Computed values

crystal & case & method & remark & average initial-state O 1s core-level binding energy shift relative to the same atoms in the defect-free structure [eV] \\
\hline
amorphous InGaZnO4 (cooled at 270 K/ps) & 18 O atoms (those within 4 Å of the defect) at an O vacancy holding one H (charge -1; as H on metal; the missing O was bonded to 1 In, 1 Ga and 1 Zn; nearest metals Zn at 1.6 Å, In at 2.0 Å, Ga at 2.5 Å, Zn at 3.1 Å and Zn at 3.5 Å) & r²SCAN & not checked against measurements; a learned potential made the glass; it may ionize in a larger cell; metals trap two of the electrons, and in HSE06 such forms are almost never as stable as charge +1; includes a lasting rearrangement of the glass; without the cell's charged background, about 0.2 eV higher per unit of positive charge & 0.05 \\
amorphous indium gallium zinc oxide with an atomic ratio of In:Ga:Zn = 3:1:1 & 13 O atoms (those within 4 Å of the defect) at an O vacancy (charge 0; the missing O was bonded to 3 In and 1 Ga; nearest metals In at 2.1 Å, In at 2.1 Å, Ga at 2.2 Å, In at 2.4 Å and In at 2.6 Å) & r²SCAN & not checked against measurements; a learned potential made the glass; it may ionize in a larger cell & 0.24 \\
amorphous indium gallium oxide with an atomic In:Ga ratio of 1:2 & 13 non-hydroxyl O atoms (those within 4 Å of the defect) at interstitial H (charge -1; as a hydroxyl; nearest metals Ga at 2.5 Å, In at 2.6 Å, Ga at 2.7 Å, In at 2.7 Å and In at 3.5 Å) & r²SCAN & not checked against measurements; a learned potential made the glass; metals trap two of the electrons, and in HSE06 such forms are almost never as stable as charge +1; includes a lasting rearrangement of the glass; without the cell's charged background, about 0.2 eV higher per unit of positive charge & -0.04 \\
amorphous In-Zn oxide (In:Zn = 5:1) & 14 O atoms (those within 4 Å of the defect) at interstitial H (charge -1; as H on metal; nearest metals In at 1.9 Å, In at 1.9 Å, Zn at 2.8 Å, Zn at 2.9 Å and In at 3.1 Å) & r²SCAN & not checked against measurements; a learned potential made the glass; usually not the lowest form at this charge; includes a lasting rearrangement of the glass; without the cell's charged background, about 0.2 eV higher per unit of positive charge & -0.04 \\
amorphous In-Ga-Zn oxide (In:Ga:Zn = 4:1:1) & 9 O atoms (those within 4 Å of the defect) at an O vacancy (charge +2; the missing O was bonded to 3 In and 1 Ga; nearest metals In at 2.2 Å, Ga at 2.2 Å, In at 2.4 Å, In at 2.7 Å and Zn at 3.0 Å) & r²SCAN & not checked against measurements; a learned potential made the glass; includes a lasting rearrangement of the glass; without the cell's charged background, about 0.2 eV higher per unit of positive charge & 0.33 \\
amorphous indium gallium zinc oxide with an atomic ratio of In:Ga:Zn = 2:3:1 & 19 O atoms (those within 4 Å of the defect) at an O vacancy holding two H (charge 0; as two H on metals; the missing O was bonded to 2 In, 1 Ga and 1 Zn; nearest metals In at 1.8 Å, Ga at 2.1 Å, Zn at 2.4 Å, In at 2.4 Å and In at 3.4 Å) & r²SCAN & not checked against measurements; a learned potential made the glass & 0.00 \\